Computed values

4H-SiC (#186), carbon-site oxygen next to carbon-site oxygen (O_C–O_C), 4H polytype, charge +1, spin 1/2, on the hexagonal site of C and the hexagonal site of C, about C1 symmetry, nucleus: Si with 3 C at 1.87 to 1.88 Å, with the most spin | r2SCAN on HSE06 geometries (remark: this charge is never the stable one) | spin density integrated over the atom's Voronoi cell 0.387 electrons
β-Si3N4 (P63/m), P on Si's site, charge -2, spin 1/2, about C1 symmetry, nucleus: Si with 4 N at 1.73 to 1.74 Å, 5.55 Å from the atom with the most spin | PBEsol on HSE06 geometries (remark: this charge is never the stable one) | spin density integrated over the atom's Voronoi cell 0.002 electrons
monoclinic HfO2 (P21/c), In on Hf's site next to a vacancy of O, charge 0, spin 1/2, on the O site with 3 Hf at a mean 2.08 Å, about C1 symmetry, nucleus: Hf with 6 O at 2.03 to 2.16 Å, 3.86 Å from the atom with the most spin | DD-PBE0 on HSE06 geometries (remark: this charge is never the stable one) | spin density integrated over the atom's Voronoi cell 0.119 electrons
diamond cubic Si (Fd-3m), Ta on Si's site, charge 0, spin 1/2, about D2d symmetry, nucleus: Si with 4 Si at 2.35 to 2.36 Å, 3.88 Å from the atom with the most spin, mean of 4 alike | PBEsol on HSE06 geometries | spin density integrated over the atom's Voronoi cell 0.001 electrons
α-quartz SiO₂, interstitial oxygen next to interstitial oxygen (Oᵢ–Oᵢ), charge -1, spin 1/2, about C1 symmetry, nucleus: Si with 5 O at 1.63 to 2.03 Å, 2.03 Å from the atom with the most spin | HSE | spin density integrated over the atom's Voronoi cell -0.001 electrons | local s-channel spin population (PAW-sphere projection) -0.001 electrons | PAW-sphere p spin population of the atom -0.001 electrons